Simulation summary

We ran HSE06 at r2SCAN's lattice on a P substitutional on Si neighboring a missing Si atom (P_Si–V_Si) in β-silicon nitride (charge -3, Cs symmetry, local vibrational mode: the 3rd highest of 3 found about its light atoms, mostly of atoms other than the defect's P, in a phonon gap) (remark: its lab check passed, but had no case like this; further local modes may be missing; may lie within the host's longitudinal optical band) and found that its harmonic wavenumber ν̃ is 793 cm⁻¹.
We ran PBEsol on the band of the bend of OH bonded to Si (3 modes per cell) at the reacting site before the step O-H* + HfCl4 → O-HfCl3* + HCl on Si(100)-(2×1):H,OH (one of each per dimer, OH at the same end of every dimer in a row) (computational cell 1.2 nm² in area) and found that its intensity-weighted band centre (harmonic) is 874 cm⁻¹.
When the band of the bend of OH bonded to Si (mixed with the antisymmetric Si-O stretch of OH bonded to Si; the 3rd highest in wavenumber of 4 such; one mode per cell) at the reacting site before the step O-H* + HfCl4 → O-HfCl3* + HCl on amorphous SiO2 with 4.1 OH/nm² (computational cell 1.5 nm² in area) is calculated with r2SCAN+rVV10 (remark: such values missed their lab check in r2SCAN+rVV10; one small patch, and a learned potential made the glass), the band position (harmonic approximation) is 955 cm⁻¹.
When a P substitutional on Si neighboring a native C interstitial (P_Si–C_i) in 4H-silicon carbide (4H polytype, charge 0, Cs symmetry, local vibrational mode: the 2nd highest of 4, shared by the defect's C and P) is calculated with HSE06 at r2SCAN's lattice (remark: may lie within the host's longitudinal optical band), the harmonic wavenumber ν̃ is 1010 cm⁻¹.
We ran HSE06 at r2SCAN's lattice on a Zr substitutional on La neighboring a native O interstitial (Zr_La–O_i) in hexagonal lanthanum(III) oxide (charge -1, C3 but nearly C3v symmetry, local vibrational mode: the highest of 2, an asymmetric Zr-O-O stretch) (remark: its lab check passed, but had no case like this) and found that its harmonic wavenumber ν̃ is 747 cm⁻¹.
When the band of the antisymmetric C-H stretch of CH3 bonded to N (the higher in wavenumber of 2 such; 2 modes per cell) at the reacting site after the step O-H* + SiMe2(NMe2)2 → O-SiMe2(NMe2)* + HNMe2 on hydroxylated m-HfO2(-111) with 2.3 terminal and 2.3 bridging OH groups per nm² (computational cell 1.3 nm² in area) is calculated with rev-vdW-DF2 (remark: such values missed their lab check in r2SCAN+rVV10; the product may have lower forms), the intensity-weighted band centre (harmonic) is 3045 cm⁻¹.
We ran r2SCAN+rVV10 on the band of the O-H stretch of OH bonded to two Al (the lower in wavenumber of 2 such; one mode per cell) at the reacting site before the step O-H* + O-HfCl3* → (O)2HfCl2* + HCl (earlier: HfCl4 binds at O-H and loses Cl as HCl) on hydroxylated α-Al2O3(0001), with 15.3 bridging OH per nm² (1.4 nm² cell) (remark: such values missed their lab check in r2SCAN+rVV10) and found that its band position (harmonic approximation) is 3789 cm⁻¹, its anharmonic frequency (Morse estimate) is 3601 cm⁻¹ and its harmonic wavenumber with deuterium substituted for hydrogen is 2756 cm⁻¹.
We ran PBEsol on the band of the torsion of OH bonded to Zn (4 modes per cell) on hydroxylated WZ ZnO(10-10) (per nm²: 3.0 terminal OH, 3.0 μ-OH, 3.0 H2O) (computational cell 1.3 nm² in area) (remark: such values missed their lab check in r2SCAN+rVV10) and found that its intensity-weighted band centre (harmonic) is 465 cm⁻¹.
When the band of the torsion of SH bonded to Zn (mixed with the torsion of SH2 bonded to Zn; the lower in wavenumber of 2 such; one mode per cell) on mixed adlayer of H2S, SH and H on sphalerite-structure ZnS(110), formed by adsorbing one molecule per top-layer Zn and dissociating a third of the molecules (computational cell 1.2 nm² in area) is calculated with r2SCAN+rVV10, the band position (harmonic approximation) is 427 cm⁻¹ and the harmonic wavenumber with deuterium substituted for hydrogen is 312 cm⁻¹.
When a C substitutional on S neighboring H at an interstitial site (C_S–H_i) in 2H-molybdenum(IV) sulfide (2H polytype, at the measured lattice, charge -1, C3v symmetry, local vibrational mode: the 3rd highest of 5) is calculated with RPBE, the harmonic wavenumber ν̃ is 612 cm⁻¹.
We ran r2SCAN+rVV10 on the band of the N-H stretch of NH bonded to N and two Ru (one mode per cell) at the reacting site after the step N2H4 → NHNH2* + H* (N2H4 dissociates at a bond to H) on Ru(0001) with no preadsorbed species (computational cell 1.0 nm² in area) (remark: such values missed their lab check in r2SCAN+rVV10; the product may have lower forms) and found that its band position (harmonic approximation) is 3402 cm⁻¹, its anharmonic frequency (Morse estimate) is 3226 cm⁻¹ and its harmonic wavenumber with deuterium substituted for hydrogen is 2489 cm⁻¹.
We ran rev-vdW-DF2 on the band of the rock of AsH2 bonded to Ge (mixed with the wag of AsH2 bonded to Ge; one mode per cell) at the reacting site after the step AsH3(g) → AsH2* + H* (at two bonded surface atoms (bare Ge and bare Ge)) on otherwise H-covered Ge(110) (1.4 nm² cell) (remark: the product may have lower forms) and found that its band position (harmonic approximation) is 580 cm⁻¹.